Compound, Space group, System, Theory, Remark, Result
Ag2NiSn, P4/nmm, "(100) facet, 4.2 Å film", PBE, -, density of states within about 0.2 eV of the Fermi energy 0.639 states/eV per atom
AuCu3-type In3Y, -, "(111) facet, 5.4 Å film", r2SCAN, doubtful, density of states within about 0.2 eV of the Fermi energy 0.649 states/eV per atom
K2NiF4-type Ba2RuO4, I4/mmm, "(001) surface, 13.3 Å film", PBEsol, -, density of states within about 0.2 eV of the Fermi energy 0.581 states/eV per atom
FeB-type PtY, -, "(100) facet, 10.4 Å film", revPBE, -, density of states within about 0.2 eV of the Fermi energy 0.662 states/eV per atom
NbS2, P6_3/mmc, -, LDA+SOC, -, density of states within about 0.2 eV of the Fermi energy 0.851 states/eV per atom
Ni3Sn2, Pnma, "(100) surface, 14.1 Å film", r2SCAN, -, density of states within about 0.2 eV of the Fermi energy 0.672 states/eV per atom
ordered NbW0.5Mo1.5, Cmm2, "(010) facet, 4.5 Å film", PBEsol, -, density of states within about 0.2 eV of the Fermi energy 1.079 states/eV per atom
L12 Ir3V, -, "(111) facet, 11.0 Å film", PBEsol, -, density of states within about 0.2 eV of the Fermi energy 0.838 states/eV per atom
WC-type NNb, -, "(11-20) facet, 5.9 Å film", PW91, -, density of states within about 0.2 eV of the Fermi energy 0.618 states/eV per atom
SbSe4V, P2/m, -, LDA, -, density of states within about 0.2 eV of the Fermi energy 0.494 states/eV per atom; largest on-site spin moment 0.000 Bohr magnetons
BiTaS4, Cm, -, r2SCAN, doubtful, density of states within about 0.2 eV of the Fermi energy 0.220 states/eV per atom
CHf, -, "(001) thin film, about 12 Å thick", r2SCAN, -, density of states within about 0.2 eV of the Fermi energy 0.126 states/eV per atom
D019 WIr3, P63/mmc, "(0001) surface, 11.0 Å film", PBEsol, -, density of states within about 0.2 eV of the Fermi energy 0.665 states/eV per atom
ordered Mg0.75Cd0.25, -, "(10-11) thin film, about 7 Å thick", PBEsol, "doubtful: the k-mesh, or the interpolation on it, may be too coarse", density of states within about 0.2 eV of the Fermi energy 0.429 states/eV per atom
TiGeSb, P4/nmm, "(100) surface, 7.4 Å film", PBEsol, -, density of states within about 0.2 eV of the Fermi energy 0.750 states/eV per atom
CoFe5, Cmmm, "(010) facet, 4.0 Å film", r2SCAN, -, density of states within about 0.2 eV of the Fermi energy 0.951 states/eV per atom; spin polarization ratio near the Fermi energy -67.69 %; largest on-site spin moment 2.986 Bohr magnetons